Relaxed structures from a DFT study of these cases:
- an O vacancy with added N near the interface of orthorhombic HfO2(100) on amorphous SiO2
- an O vacancy near the interface of orthorhombic HfO2(100) on amorphous SiO2

They can include metastable forms and reference structures, such as a clean host or a free molecule. Learned potentials proposed many of the starting structures, and made any amorphous part.

A periodic cell (Hf50NO173Si37, charge +4, net moment 1 μB), relaxed in r2SCAN:
261
Lattice="11.2608 0 0 0.0512 11.2991 0 0 0 25.829" pbc="T T T"
O 2.772 5.971 0.019
O 11.102 10.219 -0.002
O 6.693 1.048 0.127
O 9.241 1.886 0.307
O 0.261 6.719 0.259
O 4.646 7.768 0.287
O 7.08 8.797 0.297
O 4.803 4.108 0.381
O 2.397 10.821 0.372
Hf 2.4 1.806 0.928
Hf 9.025 4.085 0.905
Hf 0.995 4.894 0.855
Hf 4.548 5.868 1.148
Hf 11.211 8.55 1.109
Hf 5.853 2.761 1.307
Hf 6.793 10.687 1.257
Hf 10.42 0.589 1.405
Hf 8.139 7.374 1.366
Hf 3.592 9.479 1.388
O 1.879 8.368 1.719
O 8.742 10.657 1.73
O 4.216 1.551 1.802
O 10.82 3.662 1.819
O 6.454 6.189 1.819
O 7.647 3.306 2.394
O 1.992 3.38 2.421
O 0.935 1.075 2.457
O 3.211 5.571 2.546
O 8.791 5.583 2.55
O 9.868 7.889 2.508
O 5.353 10.065 2.504
O 11.009 10.16 2.647
O 6.475 1.021 2.712
O 0.659 6.075 2.86
O 4.055 7.98 2.888
O 5.273 3.933 3.019
O 7.467 8.577 3.036
O 3.025 10.695 3.041
O 9.762 1.589 3.118
Hf 2.269 7.225 3.514
Hf 0.244 2.834 3.578
Hf 6.991 5.07 3.575
Hf 4.652 0.547 3.656
Hf 9.215 9.656 3.659
Hf 3.398 4.04 3.915
Hf 7.929 1.821 3.984
Hf 10.203 6.273 3.958
Hf 1.236 10.86 3.98
Hf 5.637 8.54 4.067
O 3.458 1.947 4.466
O 10.277 4.218 4.496
O 5.816 6.456 4.486
O 1.287 8.758 4.452
O 8.051 11.061 4.512
O 0.504 1.302 5.034
O 7.261 3.57 5.042
O 2.766 5.811 5.008
O 9.542 8.077 5.016
O 5.023 10.336 5.09
O 1.667 3.541 5.19
O 8.422 5.817 5.201
O 10.67 10.356 5.218
O 6.123 1.311 5.286
O 0.2 6.526 5.634
O 4.146 8.031 5.588
O 4.626 4.174 5.679
O 6.978 8.839 5.727
O 9.094 2.027 5.769
O 2.434 11.035 5.762
Hf 4.602 6.174 6.218
Hf 0.068 8.618 6.186
Hf 2.322 1.797 6.261
Hf 9.057 4.076 6.25
Hf 6.836 10.88 6.251
Hf 1.346 5.113 6.549
Hf 10.344 0.661 6.57
Hf 5.849 2.863 6.649
Hf 8.126 7.413 6.55
Hf 3.638 9.653 6.708
O 10.886 3.95 7.134
O 1.879 8.506 7.091
O 8.655 10.829 7.149
O 4.124 1.759 7.246
O 6.366 6.336 7.188
O 0.832 1.187 7.606
O 3.105 5.725 7.605
O 9.893 7.953 7.611
O 7.592 3.482 7.721
O 5.455 10.236 7.725
O 8.729 5.691 7.825
O 11.029 10.215 7.775
O 6.5 1.2 7.946
O 2.002 3.423 7.902
O 0.685 6.184 8.276
O 4.067 8.222 8.336
O 7.573 8.546 8.343
O 9.749 1.757 8.44
O 5.226 4.073 8.386
O 3.068 10.882 8.414
Hf 2.31 7.371 8.786
Hf 9.219 9.763 8.804
Hf 0.189 2.924 8.901
Hf 6.911 5.255 8.9
Hf 4.741 0.642 8.985
Hf 1.219 10.882 9.118
Hf 10.138 6.413 9.156
Hf 7.913 1.937 9.305
Hf 3.411 4.06 9.297
Hf 5.824 8.74 9.267
O 1.17 8.814 9.636
O 10.304 4.374 9.844
O 5.631 6.726 9.775
O 8.146 11.193 9.884
O 3.56 1.998 10.007
O 0.645 1.295 10.139
O 2.792 5.854 10.207
O 9.59 8.188 10.227
O 10.637 10.43 10.311
O 7.284 3.719 10.379
O 8.38 5.982 10.386
O 5.009 10.356 10.425
O 6.157 1.433 10.595
O 1.637 3.567 10.595
O 0.119 6.63 10.966
O 7.002 8.945 11
O 4.677 4.309 11.05
O 3.203 8.167 11.093
O 2.251 10.894 11.147
O 9.099 2.192 11.156
Hf 11.268 8.732 11.331
Hf 2.208 1.621 11.5
Hf 9.017 4.268 11.498
Hf 4.523 6.285 11.493
Hf 6.855 10.95 11.646
Hf 10.061 0.49 11.697
Hf 1.224 5.242 11.816
Hf 8.219 7.528 11.869
N 2.196 8.155 11.879
Hf 5.971 3.048 12.06
O 6.411 6.285 12.194
Hf 3.647 9.972 12.411
O 10.856 3.955 12.486
O 8.569 11.015 12.557
O 0.356 1.461 12.654
O 3.002 5.813 12.799
O 9.907 8.149 12.837
O 3.665 0.783 12.904
O 11.069 10.226 12.868
O 8.819 5.779 12.975
O 6.291 1.322 13.109
O 4.69 7.752 13.13
O 1.949 3.226 13.231
O 7.506 3.797 13.186
O 5.45 10.394 13.268
Si 0.317 2.869 13.438
O 4.544 3.288 13.512
Si 6.133 7.189 13.615
O 7.345 8.207 13.569
O 0.82 5.837 13.741
Si 5.049 0.611 13.86
Si 10.375 9.223 13.996
O 2.679 9.745 14.066
Si 7.859 5.122 14.156
Si 2.298 6.053 14.324
Si 3.205 3.429 14.376
O 6.508 5.956 14.634
O 0.397 8.574 14.712
O 11.016 2.669 14.875
O 2.928 4.813 15.135
O 9.273 9.592 15.099
O 2.63 7.373 15.157
Si 1.923 8.828 15.171
O 2.893 2.25 15.43
O 4.925 0.772 15.452
O 8.747 4.926 15.467
O 0.387 0.241 15.959
Si 11.022 1.709 16.193
Si 4.135 1.87 16.41
O 9.519 7.317 16.354
O 4.993 3.252 16.532
O 9.464 1.535 16.559
Si 9.23 8.9 16.603
O 1.861 9.482 16.639
Si 9.441 5.741 16.709
O 10.843 4.984 17.003
Si 0.623 10.412 17.142
O 7.46 3.106 17.229
O 0.578 2.557 17.288
O 7.809 9.123 17.385
O 10.499 9.578 17.368
Si 6.03 3.652 17.727
Si 8.644 2.185 17.799
O 3.697 1.409 17.887
Si 11.088 3.767 18.067
O 6.121 5.221 18.12
O 8.667 5.578 18.096
O 1.002 11.17 18.508
O 7.978 0.99 18.637
O 9.707 3.098 18.628
Si 7.087 8.909 18.864
O 5.565 2.814 19.026
Si 7.371 5.829 19
O 5.462 9.026 19.122
O 0.773 4.262 19.244
O 7.366 7.395 19.307
Si 4.288 1.881 19.351
O 1.312 6.873 19.639
Si 8.425 0.113 19.914
O 7.774 9.967 19.869
O 10.06 11.266 19.908
Si 0.336 10.881 19.961
O 4.777 0.57 20.124
O 0.5 9.309 20.217
Si 1.144 5.397 20.293
O 3.314 2.671 20.393
O 7.478 5.054 20.406
O 3.073 8.726 20.392
Si 4.689 8.775 20.547
Si 1.563 8.172 20.582
O 2.543 5.067 21.013
O 0.979 0.458 21.109
O 8.025 0.928 21.227
O 5.058 4.437 21.193
O 5.179 7.417 21.294
Si 3.569 3.915 21.433
O 11.264 5.488 21.456
Si 4.721 0.163 21.692
Si 6.578 4.633 21.675
O 5.089 9.892 21.654
O 1.168 7.746 22.122
O 3.283 0.409 22.336
O 7.179 3.266 22.267
Si 7.25 1.669 22.391
Si 1.711 0.637 22.512
O 5.778 1.026 22.557
Si 0.346 6.448 22.705
O 6.513 5.795 22.823
Si 5.419 6.986 22.828
O 3.445 3.622 23.039
O 1.418 2.103 23.143
O 4.012 6.523 23.507
O 10.294 6.703 23.606
O 1.255 10.848 23.63
O 8.117 1.397 23.746
O 1.466 5.778 23.684
O 5.947 8.204 23.79
Si 2.549 2.797 24.099
Si 2.66 6.621 24.364
O 2.242 8.194 24.749
O 3.33 1.686 24.97
Si 7.892 1.892 25.227
Si 10.066 6.404 25.19
Si 1.113 11.038 25.203
Si 5.675 8.706 25.275
O 10.56 4.728 25.448
O 1.877 3.514 25.473
O 7.373 3.387 25.596
O 5.091 10.157 25.73
O 0.582 1.206 25.758
O 8.54 5.867 25.784
O 9.575 7.967 25.79

A periodic cell (Hf50NO173Si37, charge +3, net moment 2 μB), relaxed in r2SCAN:
261
Lattice="11.2608 0 0 0.0512 11.2991 0 0 0 25.829" pbc="T T T"
O 2.796 5.994 0.033
O 11.121 10.229 0.013
O 6.7 1.08 0.136
O 4.67 7.784 0.248
O 9.253 1.91 0.312
O 0.293 6.737 0.281
O 7.107 8.814 0.294
O 4.823 4.166 0.418
O 2.417 10.841 0.361
Hf 2.405 1.829 0.944
Hf 9.041 4.11 0.93
Hf 1.025 4.92 0.903
Hf 11.239 8.564 1.137
Hf 4.56 5.93 1.194
Hf 5.858 2.8 1.328
Hf 6.809 10.712 1.256
Hf 10.426 0.607 1.416
Hf 8.161 7.39 1.378
Hf 3.613 9.497 1.369
O 1.907 8.397 1.737
O 8.754 10.68 1.731
O 4.223 1.575 1.806
O 10.837 3.688 1.841
O 6.477 6.215 1.839
O 7.656 3.326 2.408
O 2.001 3.392 2.436
O 0.949 1.085 2.459
O 9.884 7.905 2.521
O 5.36 10.082 2.487
O 3.205 5.575 2.568
O 8.809 5.602 2.562
O 6.482 1.035 2.717
O 11.014 10.179 2.652
O 4.118 7.942 2.798
O 0.694 6.119 2.894
O 5.285 3.95 3.049
O 7.483 8.601 3.03
O 3.039 10.694 3.039
O 9.769 1.606 3.119
Hf 0.254 2.844 3.6
Hf 7.003 5.092 3.607
Hf 2.339 7.261 3.559
Hf 4.66 0.563 3.663
Hf 9.233 9.667 3.676
Hf 7.932 1.833 3.998
Hf 3.41 4.058 3.953
Hf 10.231 6.287 3.977
Hf 5.654 8.551 4.045
Hf 1.243 10.865 3.986
O 3.474 1.965 4.475
O 10.288 4.229 4.506
O 5.82 6.481 4.502
O 1.277 8.763 4.453
O 8.058 11.067 4.516
O 0.504 1.304 5.032
O 2.752 5.811 5.035
O 9.539 8.085 5.023
O 7.264 3.578 5.051
O 5.035 10.337 5.07
O 1.67 3.542 5.205
O 8.429 5.82 5.204
O 10.678 10.357 5.221
O 6.127 1.318 5.289
O 4.04 8.041 5.438
O 4.637 4.229 5.709
O 0.188 6.526 5.67
O 6.956 8.828 5.726
O 2.442 11.043 5.746
O 9.1 2.032 5.768
Hf 0.076 8.617 6.213
Hf 2.314 1.803 6.274
Hf 9.058 4.082 6.269
Hf 4.571 6.25 6.257
Hf 6.84 10.886 6.262
Hf 10.335 0.655 6.582
Hf 1.343 5.114 6.588
Hf 8.122 7.409 6.558
Hf 5.838 2.879 6.66
Hf 3.638 9.647 6.67
O 10.886 3.955 7.148
O 1.892 8.507 7.094
O 4.121 1.756 7.237
O 6.368 6.315 7.18
O 8.653 10.813 7.155
O 0.833 1.167 7.598
O 3.107 5.692 7.626
O 9.889 7.943 7.612
O 7.59 3.474 7.722
O 5.444 10.225 7.695
O 8.724 5.685 7.824
O 11.017 10.208 7.77
O 6.503 1.184 7.943
O 1.992 3.401 7.91
O 4.146 8.105 8.143
O 0.715 6.197 8.306
O 7.567 8.544 8.34
O 9.744 1.746 8.43
O 5.226 4.035 8.407
O 3.073 10.835 8.397
Hf 2.368 7.372 8.829
Hf 9.234 9.741 8.828
Hf 0.186 2.9 8.919
Hf 6.901 5.244 8.909
Hf 4.743 0.626 8.98
Hf 1.22 10.843 9.117
Hf 10.147 6.401 9.16
Hf 5.813 8.719 9.241
Hf 7.911 1.927 9.318
Hf 3.406 4.024 9.322
O 1.124 8.771 9.575
O 10.277 4.344 9.829
O 5.606 6.707 9.751
O 8.194 11.197 9.908
O 3.548 1.966 10.009
O 0.633 1.258 10.12
O 2.751 5.797 10.215
O 9.601 8.163 10.224
O 10.66 10.38 10.318
O 7.273 3.706 10.383
O 8.365 5.971 10.379
O 5.042 10.351 10.357
O 6.156 1.419 10.587
O 1.612 3.528 10.605
O 3.261 8.15 10.893
O 0.05 6.563 10.981
O 7.003 8.925 10.973
O 4.663 4.311 11.051
O 2.226 10.844 11.113
O 9.098 2.184 11.155
Hf 0.089 8.668 11.347
Hf 2.191 1.561 11.505
Hf 9.009 4.257 11.491
Hf 4.479 6.32 11.479
Hf 10.024 0.44 11.675
Hf 6.814 10.923 11.65
Hf 1.225 5.231 11.819
N 2.232 8.226 11.833
Hf 8.232 7.526 11.855
Hf 5.937 3.036 12.065
O 6.384 6.306 12.168
Hf 3.567 9.818 12.398
O 10.836 3.953 12.497
O 0.324 1.446 12.627
O 8.534 10.997 12.564
O 3.003 5.805 12.809
O 9.921 8.131 12.839
O 3.607 0.752 12.885
O 11.066 10.221 12.861
O 8.791 5.771 12.967
O 6.22 1.293 13.098
O 4.666 7.761 13.12
O 1.921 3.215 13.236
O 7.471 3.789 13.188
O 5.417 10.346 13.224
Si 0.293 2.845 13.421
O 4.514 3.292 13.512
Si 6.118 7.202 13.583
O 7.339 8.21 13.553
O 0.814 5.859 13.735
Si 4.977 0.543 13.823
Si 10.386 9.217 13.984
Si 7.823 5.123 14.14
O 2.728 9.813 14.16
Si 2.291 6.064 14.322
Si 3.175 3.427 14.373
O 6.48 5.968 14.613
O 0.415 8.594 14.712
O 11 2.636 14.865
O 2.896 4.81 15.14
O 9.281 9.588 15.092
O 2.633 7.379 15.159
Si 1.944 8.848 15.181
O 4.878 0.725 15.424
O 2.873 2.252 15.436
O 8.71 4.931 15.458
O 0.395 0.227 15.974
Si 11.026 1.694 16.191
Si 4.125 1.839 16.383
O 9.511 7.316 16.353
O 5.005 3.211 16.509
O 9.471 1.51 16.58
Si 9.225 8.902 16.591
Si 9.424 5.739 16.689
O 1.842 9.447 16.68
O 10.823 4.975 16.979
O 7.467 3.089 17.229
Si 0.616 10.396 17.155
O 0.574 2.56 17.283
O 7.799 9.129 17.37
O 10.479 9.58 17.382
Si 6.029 3.63 17.703
Si 8.649 2.173 17.807
O 3.7 1.396 17.877
Si 11.079 3.771 18.053
O 6.114 5.203 18.088
O 8.662 5.573 18.085
O 0.988 11.169 18.52
O 9.708 3.096 18.631
O 7.976 0.992 18.66
Si 7.08 8.91 18.846
O 5.559 2.813 19.015
Si 7.356 5.821 18.971
O 5.459 9.048 19.122
O 0.754 4.287 19.232
Si 4.282 1.881 19.337
O 7.337 7.388 19.273
O 1.304 6.89 19.645
Si 8.42 0.103 19.929
O 7.783 9.95 19.862
O 10.055 11.27 19.936
Si 0.334 10.893 19.976
O 4.775 0.58 20.129
O 0.504 9.324 20.248
Si 1.137 5.409 20.289
O 3.309 2.675 20.381
O 7.465 5.055 20.383
O 3.077 8.733 20.394
Si 4.693 8.79 20.548
Si 1.567 8.183 20.593
O 2.541 5.07 20.995
O 0.973 0.485 21.117
O 5.051 4.441 21.183
O 8.006 0.897 21.25
O 5.193 7.434 21.291
Si 3.563 3.917 21.424
O 11.275 5.496 21.47
Si 4.715 0.179 21.698
Si 6.573 4.636 21.657
O 5.084 9.908 21.66
O 1.185 7.751 22.132
O 7.179 3.267 22.24
O 3.275 0.426 22.338
Si 7.243 1.673 22.4
Si 1.705 0.661 22.522
O 5.766 1.041 22.57
Si 0.37 6.452 22.72
O 6.52 5.797 22.806
Si 5.437 7 22.824
O 3.44 3.633 23.031
O 1.416 2.126 23.156
O 4.029 6.546 23.503
O 10.323 6.711 23.625
O 1.249 10.869 23.636
O 1.498 5.785 23.69
O 8.113 1.427 23.756
O 5.987 8.215 23.775
Si 2.55 2.822 24.111
Si 2.686 6.635 24.377
O 2.256 8.206 24.754
O 3.338 1.714 24.976
Si 7.898 1.924 25.241
Si 10.097 6.418 25.213
Si 1.121 11.056 25.212
Si 5.711 8.723 25.26
O 1.888 3.541 25.49
O 10.587 4.75 25.478
O 7.384 3.419 25.611
O 5.122 10.176 25.707
O 0.59 1.224 25.764
O 8.561 5.885 25.793
O 9.606 7.98 25.805

A periodic cell (Hf50NO173Si37, charge +1, net moment 2 μB), relaxed in r2SCAN:
261
Lattice="11.2608 0 0 0.0512 11.2991 0 0 0 25.829" pbc="T T T"
O 9.628 7.983 0.009
O 11.148 10.235 0.033
O 6.69 1.083 0.145
O 2.856 6.019 0.175
O 4.92 7.646 0.221
O 9.255 1.91 0.315
O 0.32 6.764 0.336
O 7.22 8.845 0.279
O 4.834 4.135 0.438
O 2.434 10.919 0.394
Hf 2.398 1.842 0.943
Hf 1.073 4.953 0.94
Hf 9.062 4.117 0.952
Hf 3.53 9.287 1.074
Hf 11.238 8.584 1.182
Hf 4.605 5.877 1.284
Hf 6.791 10.693 1.252
Hf 10.417 0.614 1.435
Hf 5.868 2.789 1.36
Hf 8.185 7.382 1.405
O 4.214 1.588 1.795
O 10.855 3.686 1.846
O 8.743 10.699 1.756
O 6.543 6.177 1.877
O 1.837 8.421 1.898
O 7.665 3.319 2.427
O 2.013 3.395 2.439
O 5.315 10.055 2.412
O 0.94 1.09 2.458
O 8.851 5.586 2.578
O 4.143 7.884 2.648
O 9.884 7.903 2.555
O 6.46 1.015 2.726
O 3.224 5.569 2.675
O 10.99 10.19 2.676
O 0.718 6.101 2.958
O 7.471 8.611 3.015
O 3.011 10.668 3.044
O 9.76 1.611 3.129
O 5.287 3.97 3.057
Hf 4.588 0.511 3.601
Hf 0.258 2.837 3.606
Hf 7.022 5.092 3.638
Hf 2.405 7.296 3.606
Hf 9.226 9.661 3.703
Hf 7.912 1.808 4.013
Hf 3.411 4.053 4.013
Hf 10.259 6.277 4.007
Hf 5.619 8.556 3.962
Hf 1.253 10.833 3.978
O 3.469 1.949 4.476
O 10.288 4.212 4.524
O 5.785 6.492 4.485
O 1.233 8.74 4.512
O 8.043 11.046 4.533
O 0.499 1.283 5.032
O 9.514 8.074 5.05
O 5.029 10.318 5.041
O 7.261 3.553 5.061
O 2.722 5.802 5.12
O 1.657 3.531 5.221
O 8.419 5.803 5.202
O 6.13 1.295 5.308
O 3.906 8.051 5.252
O 10.654 10.337 5.251
O 4.632 4.239 5.737
O 0.149 6.5 5.739
O 6.892 8.786 5.707
O 2.432 11.031 5.744
O 9.11 2.01 5.771
Hf 0.056 8.595 6.249
Hf 2.29 1.788 6.269
Hf 9.059 4.066 6.271
Hf 4.542 6.319 6.26
Hf 6.804 10.856 6.265
Hf 10.322 0.626 6.592
Hf 1.345 5.105 6.642
Hf 8.068 7.39 6.572
Hf 3.63 9.636 6.613
Hf 5.824 2.865 6.651
O 6.383 6.188 7.11
O 4.099 1.718 7.211
O 10.883 3.94 7.174
O 1.892 8.52 7.152
O 8.625 10.781 7.153
O 0.826 1.122 7.605
O 9.841 7.922 7.633
O 7.6 3.418 7.711
O 3.132 5.633 7.687
O 5.393 10.201 7.696
O 8.737 5.649 7.817
O 4.257 7.937 7.85
O 10.99 10.155 7.802
O 6.488 1.148 7.944
O 1.976 3.367 7.92
O 0.752 6.232 8.348
O 7.479 8.506 8.347
O 9.734 1.712 8.437
O 5.229 3.932 8.432
O 3.064 10.76 8.393
Hf 2.485 7.389 8.849
Hf 9.152 9.703 8.826
Hf 0.177 2.861 8.929
Hf 6.909 5.196 8.886
Hf 4.719 0.632 8.955
Hf 1.21 10.782 9.127
Hf 10.154 6.377 9.151
Hf 7.888 1.917 9.31
Hf 3.403 4.024 9.327
Hf 5.664 8.677 9.291
O 5.667 6.587 9.68
O 1.208 8.716 9.702
O 10.276 4.322 9.825
O 8.163 11.189 9.914
O 3.505 1.941 9.986
O 0.608 1.205 10.125
O 2.702 5.811 10.24
O 9.535 8.132 10.217
O 10.615 10.351 10.305
O 7.263 3.695 10.39
O 8.367 5.942 10.374
O 5.042 10.428 10.358
O 3.85 8.175 10.517
O 6.142 1.448 10.583
O 1.586 3.51 10.605
O 4.617 4.298 11.044
O 11.252 6.542 11.006
O 6.944 8.919 10.971
O 9.095 2.183 11.138
O 2.227 10.797 11.093
Hf 4.443 6.386 11.416
Hf 11.247 8.655 11.358
Hf 2.174 1.532 11.498
Hf 8.997 4.251 11.478
Hf 6.774 10.946 11.637
Hf 10 0.438 11.653
Hf 1.2 5.226 11.811
Hf 8.173 7.51 11.831
Hf 5.898 3.045 12.06
O 6.355 6.304 12.148
Hf 3.574 9.624 12.192
N 1.903 8.241 12.255
O 10.81 3.95 12.496
O 0.299 1.449 12.639
O 8.499 11.028 12.557
O 2.961 5.852 12.781
O 3.545 0.85 12.869
O 9.843 8.139 12.865
O 10.997 10.235 12.862
O 8.761 5.767 12.962
O 6.145 1.274 13.089
O 4.629 7.734 13.12
O 5.316 10.329 13.147
O 1.905 3.244 13.231
O 7.457 3.771 13.195
Si 0.285 2.856 13.417
O 4.518 3.351 13.538
Si 6.084 7.174 13.569
O 7.29 8.197 13.554
Si 4.875 0.511 13.772
O 0.781 5.833 13.75
Si 10.33 9.237 13.986
O 2.718 9.808 14.022
Si 7.805 5.111 14.13
Si 2.262 6.093 14.3
Si 3.161 3.466 14.361
O 6.453 5.943 14.603
O 0.359 8.664 14.756
O 11.009 2.699 14.879
O 2.895 4.855 15.127
O 2.579 7.417 15.137
Si 1.929 8.906 15.097
O 9.226 9.604 15.104
O 4.797 0.697 15.386
O 2.842 2.301 15.44
O 8.702 4.956 15.455
O 0.389 0.298 15.949
Si 11.024 1.758 16.199
Si 4.096 1.831 16.353
O 9.513 7.338 16.384
O 5.002 3.188 16.501
O 9.471 1.553 16.592
Si 9.234 8.928 16.601
O 1.883 9.546 16.595
Si 9.405 5.757 16.692
O 10.799 5.001 17.029
Si 0.638 10.451 17.106
O 7.454 3.099 17.239
O 0.552 2.607 17.325
O 7.818 9.146 17.408
O 10.507 9.623 17.352
Si 6.004 3.617 17.704
Si 8.634 2.186 17.821
O 3.675 1.389 17.854
Si 11.045 3.802 18.111
O 6.075 5.189 18.111
O 8.615 5.578 18.072
O 1.003 11.239 18.471
O 7.961 0.994 18.665
O 9.672 3.109 18.668
Si 7.088 8.915 18.875
O 5.54 2.781 19.004
Si 7.324 5.817 18.978
O 5.47 9.057 19.152
Si 4.251 1.862 19.32
O 0.668 4.311 19.333
O 7.321 7.385 19.287
O 1.264 6.893 19.672
O 10.019 0.014 19.896
Si 8.434 0.112 19.932
O 7.807 9.951 19.888
Si 0.351 10.931 19.923
O 4.735 0.558 20.114
O 0.509 9.351 20.101
O 3.283 2.664 20.363
O 7.46 5.058 20.39
Si 1.157 5.428 20.36
O 3.07 8.734 20.368
Si 1.541 8.224 20.561
Si 4.681 8.782 20.569
O 2.627 5.103 20.915
O 0.986 0.464 21.11
O 5.079 4.354 21.175
O 8.039 0.894 21.266
O 5.17 7.425 21.315
Si 3.567 3.907 21.406
O 0.171 5.509 21.648
Si 4.699 0.182 21.694
Si 6.579 4.618 21.669
O 5.064 9.909 21.674
O 1.102 7.913 22.096
O 7.229 3.266 22.243
O 3.27 0.448 22.34
Si 7.258 1.671 22.409
Si 1.696 0.672 22.53
O 5.769 1.06 22.527
O 6.484 5.769 22.811
Si 0.448 6.603 22.816
Si 5.446 7.016 22.862
O 3.389 3.673 23.009
O 1.4 2.146 23.133
O 4.066 6.685 23.629
O 1.241 10.893 23.645
O 10.346 6.765 23.665
O 6.154 8.215 23.724
O 8.098 1.414 23.775
O 1.593 6.177 23.862
Si 2.522 2.853 24.108
Si 2.803 6.944 24.641
O 3.317 1.74 24.951
O 2.625 8.473 25.148
Si 10.129 6.434 25.249
Si 5.854 8.678 25.223
Si 1.137 11.073 25.23
Si 7.893 1.927 25.262
O 1.874 3.578 25.473
O 10.621 4.779 25.502
O 7.397 3.426 25.624
O 5.18 10.103 25.615
O 0.579 1.241 25.76
O 8.584 5.889 25.804
